First-principles data

crystal  case  method  result
intermediate in the aqueous cleavage of the Si-N bond of Si(OH)3-NH2 (a cluster model of silicon nitride) by H3PO4  1 further explicit water, etchant at 1 mol/L, associative path; at this point: adduct  B3LYP-D4/C-PCM  silicon–nitrogen separation along the bond to the leaving group 1.951 angstrom
intermediate in the aqueous cleavage of the Si-N bond of Si(NHSiH3)3-NH2 (a cluster model of silicon nitride) by NH2OH (by its O)  3 further explicit waters, etchant at 1 mol/L, associative path; at this point: adduct  B3LYP-D4/C-PCM  silicon–nitrogen separation along the bond to the leaving group 2.036 angstrom; length of the new Si-O bond 1.791 angstrom; new bond–leaving group bond angle 173 degrees
first activated complex formed as HCl breaks the Si–N bond of Si(OH)3–NHSiH3 (a cluster mimicking silicon nitride) in aqueous medium  3 further explicit waters, etchant at 1 mol/L, its parts already together, associative path; at this point: Si-Cl forms  B3LYP-D4/C-PCM  silicon–nitrogen separation along the bond to the leaving group 1.833 angstrom; imag. freq. (abs. value) 73 cm-1; forming Si–Cl bond distance 2.820 angstrom; forming bond–leaving group bond angle 179 degrees
sixth transition state in the aqueous cleavage of the Si-N bond of Si(NH2)2F-NHSiH3 (a cluster model of silicon nitride) by H2SO4  3 further explicit waters, etchant at 1 mol/L, its parts already together, associative path; at this point: 3 H transfers  B3LYP-D4/C-PCM  silicon–nitrogen separation along the bond to the leaving group 1.831 angstrom; imag. freq. (abs. value) 672 cm-1
second intermediate in the aqueous cleavage of the Si-N bond of Si(SiH3)(NH2)2-NHSiH3 (a cluster model of silicon-rich nitride) by water  3 further explicit waters, in pure water, associative path; at this point: adduct  B3LYP-D4/C-PCM  silicon–nitrogen separation along the bond to the leaving group 2.018 angstrom; length of the new Si-O bond 1.646 angstrom; new bond–leaving group bond angle 94 degrees
reactant complex of the gas-phase reaction Si(CH3)3(N(CH3)2) + C6H5OH → Si(CH3)3(OC6H5) + HN(CH3)2  singlet; second reactant: a molecular model of a phenolic hydroxyl; surface modeled: an oxidised carbon mask, or a resist  ωB97X-D3(BJ)  scissile Si–N bond distance 1.77 angstrom; Mayer bond order of the Si–N bond broken in the reaction 0.94; scissile H–O bond distance 0.99 angstrom; Mayer bond order of the H–O bond broken in the reaction 0.91; r(Si–O) for the bond made in the reaction 3.52 angstrom; Mayer bond order for the silicon–oxygen bond established in the course of the reaction 0.03
first intermediate in the aqueous cleavage of the Si-N bond of Si(NHSiH3)2(NH2)-NHSiH3 (a cluster model of silicon nitride) by HF with H3O⁺  3 further explicit waters, etchant at 1 mol/L, its parts already together, associative path; at this point: adduct  B3LYP-D4/C-PCM  silicon–nitrogen separation along the bond to the leaving group 1.734 angstrom; length of the new Si-F bond 1.762 angstrom; new bond–leaving group bond angle 91 degrees
first intermediate in the aqueous cleavage of the Si-N bond of Si(NH2)2F-NH2 (a cluster model of silicon nitride) by acid hydrolysis with H3O⁺  3 further explicit waters, etchant at 1 mol/L, associative path; at this point: adduct  B3LYP-D4/C-PCM  silicon–nitrogen separation along the bond to the leaving group 1.732 angstrom; length of the new Si-O bond 1.852 angstrom; new bond–leaving group bond angle 90 degrees
first transition state in the aqueous cleavage of the Si-N bond of Si(OH)3-N(SiH3)2 (a cluster model of silicon nitride) by acid hydrolysis with H3O⁺  3 further explicit waters, etchant at 1 mol/L, associative path; at this point: Si-O forms  B3LYP-D4/C-PCM  silicon–nitrogen separation along the bond to the leaving group 1.875 angstrom; imag. freq. (abs. value) 100 cm-1; forming Si–O bond distance 2.431 angstrom; forming bond–leaving group bond angle 175 degrees
second intermediate in the aqueous cleavage of the Si-N bond of Si(NH2)2F-NHSiH3 (a cluster model of silicon nitride) by water  2 further explicit waters, in pure water, associative path; at this point: adduct  B3LYP-D4/C-PCM  silicon–nitrogen separation along the bond to the leaving group 1.736 angstrom; length of the new Si-O bond 1.683 angstrom; new bond–leaving group bond angle 120 degrees
fifth transition state in the aqueous cleavage of the Si-N bond of Si(NH2)3-NHSiH3 (a cluster model of silicon nitride) by water (helped by H3PO4)  3 further explicit waters, etchant at 1 mol/L, associative path; at this point: H transfer  B3LYP-D4/C-PCM  silicon–nitrogen separation along the bond to the leaving group 1.979 angstrom; imag. freq. (abs. value) 883 cm-1
second transition state in the aqueous cleavage of the Si-N bond of Si(OSiH3)(NH2)2-NHSiH3 (a cluster model of silicon oxynitride) by HF with H3O⁺  3 further explicit waters, etchant at 1 mol/L, its parts already together, associative path; at this point: 2 H transfers  B3LYP-D4/C-PCM  silicon–nitrogen separation along the bond to the leaving group 1.724 angstrom; imag. freq. (abs. value) 586 cm-1
the third transition state in the aqueous cleavage of the Si-N bond of SiH2(NH2)-NHSiH3 (a cluster model of hydrogen-rich nitride or polysilazane) by HF2⁻  3 further explicit waters, etchant at 1 mol/L, associative path; at this point: H transfer  B3LYP-D4/C-PCM  silicon–nitrogen separation along the bond to the leaving group 1.934 angstrom; imag. freq. (abs. value) 1057 cm-1
sixth transition state in the aqueous cleavage of the Si-N bond of Si(NH2)2F-NHSiH3 (a cluster model of silicon nitride) by water  4 further explicit waters, in pure water, associative path; at this point: Si-N breaks  B3LYP-D4/C-PCM  silicon–nitrogen separation along the bond to the leaving group 2.571 angstrom; imag. freq. (abs. value) 32 cm-1
first intermediate along the reaction coordinate for breaking the Si-N bond of Si(NH2)2(OH)-N(SiH3)2 (a cluster representing silicon nitride) with HF2⁻ in aqueous medium  3 further explicit waters, etchant at 1 mol/L, associative path; at this point: adduct  B3LYP-D4/C-PCM  silicon–nitrogen separation along the bond to the leaving group 1.767 angstrom; length of the new Si-F bond 1.726 angstrom; new bond–leaving group bond angle 95 degrees
fifth intermediate in the aqueous cleavage of the Si-N bond of Si(NH2)F2-NH2 (a cluster model of silicon nitride) by F⁻  3 further explicit waters, etchant at 1 mol/L, associative path; at this point: adduct  B3LYP-D4/C-PCM  silicon–nitrogen separation along the bond to the leaving group 1.926 angstrom; length of the new Si-O bond 1.742 angstrom; new bond–leaving group bond angle 87 degrees
gas-phase reaction Si(CH3)2(N(CH3)2)2 + cyclo[NHSiH2NHSiH2] → Si(CH3)2(N(CH3)2)(cyclo[NSiH2NHSiH2]) + HN(CH3)2  second reactant: a molecular model of a silazane ring of two Si; surface modeled: silicon nitride  ωB97X-D3(BJ)  d(Si-N) for the reacting bond of reactant 1 1.73 angstrom; Mayer bond order in reactant 1 of the Si–N bond involved in the reaction 1.09; Hirshfeld partial charge on the Si atom of the first reactant 0.43 e
sixth intermediate in the aqueous cleavage of the Si-N bond of Si(NH2)F2-NH2 (a cluster model of silicon nitride) by H3PO4  3 further explicit waters, etchant at 1 mol/L, associative path; at this point: adduct  B3LYP-D4/C-PCM  silicon–nitrogen separation along the bond to the leaving group 1.920 angstrom
second intermediate in the aqueous cleavage of the Si-N bond of Si(NH2)3-NH2 (a cluster model of silicon nitride) by HF with HCl  3 further explicit waters, etchant at 1 mol/L, its parts already together, associative path; at this point: adduct  B3LYP-D4/C-PCM  silicon–nitrogen separation along the bond to the leaving group 1.944 angstrom; length of the new Si-F bond 1.659 angstrom; new bond–leaving group bond angle 87 degrees
fourth transition state in the aqueous cleavage of the Si-N bond of Si(NH2)2-NH in the ring Si(NH2)2NH(SiH2NH) (a cluster model of silicon nitride) by water (helped by H3PO4)  3 further explicit waters, etchant at 1 mol/L, associative path; at this point: Si-O forms and H transfer  B3LYP-D4/C-PCM  silicon–nitrogen separation along the bond to the leaving group 1.984 angstrom; imag. freq. (abs. value) 123 cm-1; forming Si–O bond distance 2.453 angstrom; forming bond–leaving group bond angle 84 degrees
fourth transition state in the aqueous cleavage of the Si-N bond of SiF3-NHSi(OH)3 (a cluster model of silicon nitride) by HF  3 further explicit waters, etchant at 1 mol/L, associative path; at this point: Si-N breaks  B3LYP-D4/C-PCM  silicon–nitrogen separation along the bond to the leaving group 3.362 angstrom; imag. freq. (abs. value) 37 cm-1
first transition state in the aqueous cleavage of the Si-N bond of Si(OH)3-N(SiH3)2 (a cluster model of silicon nitride) by two HF  3 further explicit waters, etchant at 1 mol/L, its parts already together, associative path; at this point: Si-F forms  B3LYP-D4/C-PCM  silicon–nitrogen separation along the bond to the leaving group 1.721 angstrom; imag. freq. (abs. value) 123 cm-1; forming Si–F bond distance 2.261 angstrom; forming bond–leaving group bond angle 84 degrees
first transition state in the aqueous cleavage of the Si-N bond of Si(OH)3-NH2 (a cluster model of silicon nitride) by water (helped by NH4⁺)  3 further explicit waters, etchant at 1 mol/L, associative path; at this point: Si-O forms and H transfer  B3LYP-D4/C-PCM  silicon–nitrogen separation along the bond to the leaving group 1.932 angstrom; imag. freq. (abs. value) 786 cm-1; forming Si–O bond distance 2.004 angstrom; forming bond–leaving group bond angle 173 degrees
the second intermediate in the aqueous cleavage of the Si-N bond of Si(NH2)(OH)2-N(SiH3)2 (a cluster model of silicon nitride) by HF2⁻  3 further explicit waters, etchant at 1 mol/L, associative path; at this point: adduct  B3LYP-D4/C-PCM  silicon–nitrogen separation along the bond to the leaving group 1.835 angstrom